First-principles data

- RbBiZnTe3 (041) (space group Cmcm, orthorhombic): r2SCAN+rVV10 γ_surf 0.38 J m-2
- Y3InN2 (10-10) (space group P6_3/mmc, hexagonal): r2SCAN+rVV10 γ_surf 1.28 J m-2
- L11 PtCu (01-15): r2SCAN γ_surf 1.96 J m-2
- LaIr2O6 (space group P-31m), (0001) surface: r2SCAN γ_surf 1.02 J m-2
- Sn4GeTe4Se (10-14) (space group R3m, rhombohedral): r2SCAN γ_surf 0.25 J m-2
- LaSb3O9 (001) (space group Cmcm, orthorhombic): r2SCAN γ_surf 1.30 J m-2
- Hg2CdSe2S (110) (space group Cmc2_1, orthorhombic): r2SCAN γ_surf 0.21 J m-2
- Ba3Pt4Bi4 (017) (space group Immm, orthorhombic): r2SCAN γ_surf 0.47 J m-2
- Ba4CaPdSi8B4O28 (111) (space group Fmm2, orthorhombic): r2SCAN (remark: perhaps lowered by a distortion) γ_surf 1.25 J m-2
- Sc6VO12 (10-11) (space group R-3, rhombohedral): r2SCAN γ_surf 0.96 J m-2
- RuIr5 (111) (space group Cmmm, orthorhombic): r2SCAN γ_surf 3.05 J m-2
- Tb2Ir2Cu (space group Immm), (001) surface: r2SCAN γ_surf 1.44 J m-2
- Sc4AgAlSi4 (130) (space group P4/m, tetragonal): r2SCAN γ_surf 1.40 J m-2
- Sc3Rh4Zn (01-18) (space group R-3m, rhombohedral): r2SCAN γ_surf 1.85 J m-2
- CePd2Ge2 (103) (space group I4/mmm, tetragonal): r2SCAN γ_surf 1.04 J m-2
- Zr3CuS (110) (space group Cmcm, orthorhombic): r2SCAN γ_surf 1.56 J m-2
- NbNi2 (space group Fd-3m), (311) surface: r2SCAN γ_surf 2.55 J m-2
- AgCd2AlTe4 (102) (space group I-42m, tetragonal): r2SCAN γ_surf 0.31 J m-2
- Zr3Ga3C5 (0001) (space group P6_3/mmc, hexagonal): r2SCAN γ_surf 0.82 J m-2
- ZrTa5C6 (space group C2/m), (10-1) surface: r2SCAN γ_surf 1.73 J m-2
- Lu6WBi2 (11-20) (space group P-62m, hexagonal): r2SCAN γ_surf 1.04 J m-2
- LaRhTeO6 (0001) (space group P-31c, trigonal): r2SCAN (remark: perhaps lowered by a distortion) γ_surf 1.35 J m-2
- Li3GdAs2 (01-11) (space group P-3m1, trigonal): r2SCAN γ_surf 0.67 J m-2
- Tm3Mg2Al (10-10) (space group P-3m1, trigonal): r2SCAN γ_surf 1.31 J m-2
- LuMgCuAs2 (space group P3m1), (10-11) surface: r2SCAN (remark: may be polar) γ_surf 0.67 J m-2
- Ti3Pd5 (112) (space group P4/mmm, tetragonal): PBEsol γ_surf 1.97 J m-2
- Tm4N3S (01-15) (space group R-3m, rhombohedral): r2SCAN γ_surf 1.43 J m-2
- SrBe8Cd7Sn16P32 (210) (space group P-4, tetragonal): r2SCAN (remark: may be polar) γ_surf 0.82 J m-2
- KInO2 (10-17) (space group R-3m, rhombohedral): r2SCAN+rVV10 γ_surf 0.88 J m-2
- In2SnBi (space group P4mm), (001) surface: RPBE γ_surf 0.16 J m-2
- Ba17CdCr12S36 (1-20) (space group P1, triclinic): r2SCAN γ_surf 0.59 J m-2
- Ti3PtC (010) (space group Cmcm, orthorhombic): r2SCAN γ_surf 2.27 J m-2